Simulation summary

DFT-LDA gives B1-phase Zn0.67Mg0.33O with Ge occupying 4.17% of the cation sites and 4.17% of the cation sites vacant for charge compensation (stress-free, one quasi-random Zn28Mg16Ge2O48 cell) (remark: the same calculation in r2SCAN+rVV10 missed its lab check) an energy relative to the wurtzite phase of -20.0 meV per formula unit.
HSE06 on r²SCAN+rVV10 geometries predicts that Be/Si co-doped rocksalt AlN with 4.17% Be and 4.17% Si on the cation sites (stress-free, one quasi-random Al44Be2Si2N48 cell) (remark: the same calculation in r2SCAN+rVV10 missed its lab check) has an energy relative to the wurtzite phase of 340.5 meV per formula unit.
GGA-PBEsol predicts that layered hexagonal (held flat) Al0.75Sc0.25N with Be on 8.33% of the cation sites and O on 8.33% of the anion sites (stress-free, one quasi-random Al32Sc12Be4N44O4 cell) (remark: not checked against measurements) has an energy relative to the wurtzite phase of 82.8 meV per formula unit.
HSE06 on r²SCAN+rVV10 geometries gives layered hexagonal ZnS doped with 41.7 cat% Cd, held flat (stress-free, one quasi-random Zn28Cd20S48 cell) (remark: not checked against measurements) an energy relative to the wurtzite phase of 279.2 meV per formula unit.
HSE06 on r²SCAN+rVV10 geometries gives zinc blende Al0.75Sc0.25N with C on 2.08% of the anion sites and O on 2.08% of the anion sites (stress-free, one quasi-random Al36Sc12CN46O cell) (remark: not checked against measurements) an energy relative to the wurtzite phase of 111.3 meV per formula unit.
GGA-PBEsol predicts that zinc blende AlN with Be on 12.5% of the cation sites and Sn on 12.5% of the cation sites (stress-free, one quasi-random Al36Be6Sn6N48 cell) (remark: not checked against measurements) has an energy relative to the wurtzite phase of 3.3 meV per formula unit.
GGA-PBEsol predicts that GaN:Li,Hf (2.08 and 4.17 cat%, respectively), layered hexagonal structure with the layers fixed flat (stress-free, one quasi-random Ga45Hf2LiN48 cell) (remark: not checked against measurements) has an energy relative to the wurtzite phase of 393.4 meV per formula unit.
r2SCAN meta-GGA gives Be/Ti co-doped rocksalt AlN with 25% Be and 25% Ti on the cation sites (stress-free, one quasi-random Al24Be12Ti12N48 cell) (remark: the same calculation in r2SCAN+rVV10 missed its lab check) an energy relative to the wurtzite phase of 234.2 meV per formula unit.
GGA-PBEsol gives zinc blende GaN with Be on 25% of the cation sites and Sn on 25% of the cation sites (stress-free, one quasi-random Ga24Be12Sn12N48 cell) (remark: not checked against measurements) an energy relative to the wurtzite phase of 12.1 meV per formula unit.
GGA-PBEsol gives rock salt GaN with Zn on 25% of the cation sites and W on 8.33% of the cation sites (stress-free, one quasi-random Ga32Zn12W4N48 cell) (remark: the same calculation in r2SCAN+rVV10 missed its lab check) an energy relative to the wurtzite phase of 590.4 meV per formula unit.
r²SCAN+rVV10 gives zinc blende AlN with Dy on 25% of the cation sites (stress-free, one quasi-random Al36Dy12N48 cell) (remark: not checked against measurements) an energy relative to the wurtzite phase of 110.7 meV per formula unit.
r²SCAN+rVV10 predicts that B3-type Al0.67Sc0.33N with cation-site occupancies of 4.17% Zn and 4.17% Hf (stress-free, one quasi-random Al28Sc16Hf2Zn2N48 cell) (remark: not checked against measurements) has an energy relative to the wurtzite phase of 115.3 meV per formula unit.
HSE06 on r²SCAN+rVV10 geometries gives Mg/Sn co-doped rocksalt AlN with 25% Mg and 25% Sn on the cation sites (stress-free, one quasi-random Al24Mg12Sn12N48 cell) (remark: the same calculation in r2SCAN+rVV10 missed its lab check) an energy relative to the wurtzite phase of 259.9 meV per formula unit.
DFT-LDA predicts that layered hexagonal (held flat) Zn0.67Mg0.33O with S on 2.08% of the anion sites (stress-free, one quasi-random Zn32Mg16O47S cell) (remark: not checked against measurements) has an energy relative to the wurtzite phase of 66.1 meV per formula unit.
HSE06 on r²SCAN+rVV10 geometries predicts that rock salt AlN with Ca on 16.7% of the cation sites and Ge on 16.7% of the cation sites (stress-free, one quasi-random Al32Ca8Ge8N48 cell) (remark: the same calculation in r2SCAN+rVV10 missed its lab check) has an energy relative to the wurtzite phase of 444.3 meV per formula unit.
GGA-PBEsol gives rocksalt-structured ZnO with substitutional Mn at a cation fraction of 25% (stress-free, one quasi-random Zn36Mn12O48 cell) (remark: the same calculation in r2SCAN+rVV10 missed its lab check; an electronic state is unsure; a structure has almost no gap, so the k-mesh may be too coarse) an energy relative to the wurtzite phase of 176.1 meV per formula unit.